When tetragonal LuCu₄Al₈ (I4/mmm) is calculated with PBEsol+SOC, the D(E) averaged from about 0.4 eV below to about 0.4 eV above EF is 0.265 states/eV per atom. When orthorhombic Pt₂Ag₅Au₅ (Pmmm) (+1% uniaxial strain along [010]) is calculated with MS-B86bl, the D(E) averaged from about 0.4 eV below to about 0.4 eV above EF is 0.387 states/eV per atom. When triclinic WSeTe (P1̄) (C2/m order) is calculated with rev-vdW-DF2, the D(E) averaged from about 0.4 eV below to about 0.4 eV above EF is 0.278 states/eV per atom. We ran PBEsol+SOC on tetragonal Fe₉Co₂Ni (P4/mmm) and found that its D(E) averaged from about 0.4 eV below to about 0.4 eV above EF is 0.811 states/eV per atom, its max. atomic spin moment ms is 2.622 Bohr magnetons and its maximum magnitude of the site-projected orbital moment is 0.076 Bohr magnetons. When trigonal TaMo₃Se₃Te₅ (P3m1) is calculated with LDA+SOC, the D(E) averaged from about 0.4 eV below to about 0.4 eV above EF is 0.273 states/eV per atom. We ran PBEsol on FeRhPd2 (P4/mmm) (spins up-up-down) and found that its D(E) averaged from about 0.4 eV below to about 0.4 eV above EF is 1.125 states/eV per atom, its spin polarisation near the Fermi level is -1.17 % and its max. atomic spin moment ms is 3.111 Bohr magnetons. When Hf3Nb4N7 (C2/m) is calculated with r2SCAN+SOC, the D(E) averaged from about 0.4 eV below to about 0.4 eV above EF is 0.214 states/eV per atom. When W2NiPt (Pmmm) is calculated with mBEEF, the D(E) averaged from about 0.4 eV below to about 0.4 eV above EF is 0.750 states/eV per atom.